Calculated properties

1. Cu4TiGeS6 (Cm): DFT (r2SCAN) mean bond length at the S site for 4-fold coordination 2.288 Å
2. Ag4Pb2Se3S3 (Cm), 1 + 1 superlattice: DFT (PBEsol) mean bond length at the S site for 4-fold coordination 2.521 Å, mean bond length at the Se site for 4-fold coordination 2.630 Å
3. ordered Mg0.75Zn0.25Se0.25S0.25Te0.5 (Pmm2), m/n superlattice, m = 1, n = 1: hybrid DFT (HSE06) mean bond length at the S site for 4-fold coordination 2.493 Å
4. In2Se2TeS (C2/m), 2 + 2 superlattice: DFT (r2SCAN) mean bond length at the S site for 4-fold coordination 2.706 Å, mean bond length at the Te site for 4-fold coordination 2.959 Å
5. MgCu2SnSe2S2 (P2), m/n superlattice, m = 1, n = 1: DFT (r2SCAN) mean bond length at the S site for 4-fold coordination 2.376 Å, mean bond length at the Se site for 4-fold coordination 2.501 Å
6. Mg3Cd3S2Te4 (Cm): hybrid DFT (HSE06) mean bond length at the S site for 4-fold coordination 2.542 Å
7. LiLa2AuO2TeS (Pmm2), m/n superlattice, m = 1, n = 1: DFT (PBEsol) mean bond length at the S site for 4-fold coordination 2.518 Å
8. AgGaSeS (Pmm2), m/n superlattice, m = 3, n = 3: hybrid DFT (HSE06) mean bond length at the S site for 4-fold coordination 2.443 Å